| crystal | system | theory | remark | energy penalty for distorting the sheet [eV] |
|---|---|---|---|---|
| Li (single atom) / free-standing 1L h-BN with one V_N | at the transition state for passing through | r2SCAN+rVV10 | - | 2.89 |
| one Ag atom on a free-standing trigonal-prismatic (1H) TaS2 monolayer missing one S atom from its upper face | at the transition state for passing through | rev-vdW-DF2 | - | 4.35 |
| one Ru atom on free-standing monolayer h-BN with a 21.8° tilt boundary of pentagons and heptagons, with N-N bonds | at the transition state for passing through | r2SCAN+rVV10 | the highest hop lies on one face, not in the crossing | 1.76 |
| one Sr atom on free-standing pristine monolayer GaS | at the transition state for passing through | r2SCAN+rVV10 | - | 4.68 |
| single Nb atom on freestanding monolayer 1H-WS2 with one W and three adjacent S atoms removed from the upper face | at the transition state for passing through | r2SCAN+rVV10 | - | 1.17 |
| isolated Ta atom on free-standing monolayer 1H-MoS2 containing a tilt grain boundary of misorientation angle 21.8° made of 5- and 7-membered rings with Mo-Mo homoelemental bonds | at the transition state for passing through | r2SCAN+rVV10 | - | 3.74 |
| one In atom on suspended single-layer 1H-MoSe2 with one O substituting for Se on the upper side | at the transition state for passing through | r2SCAN+rVV10 | - | 6.08 |
| one Mn atom on free-standing monolayer 1T-TiS2 with one S vacancy in the upper face | at the transition state for passing through | r2SCAN+rVV10 | - | 2.32 |
| one Nb atom on a free-standing pristine HfS2 monolayer with the octahedral 1T structure | at the transition state for passing through | r2SCAN+rVV10 | - | 5.99 |
| single Ca adatom on suspended graphene with a tetravacancy made by removing one C atom and its three neighbours, each of its 6 edge atoms terminated by one H | at the transition state for passing through | r2SCAN+rVV10 | - | 0.91 |
| single Cu atom on freestanding pristine monolayer 1H-NbS2 | at the transition state for passing through | rev-vdW-DF2 | - | 3.63 |
| one Bi atom on a perfect InSe monolayer without a substrate | at the transition state for passing through | r2SCAN+rVV10 | - | 2.93 |